Calculated properties

## Au substituting for Si at the Σ5 (210)[001] symmetric tilt grain boundary in diamond-cubic Si, substituting for Si on the boundary plane, charge 0, one solute atom per 0.99 nm²
r2SCAN results
remark: not checked against measurements
segregation energy from a substitutional site in bulk Si (negative if bound): -0.48 eV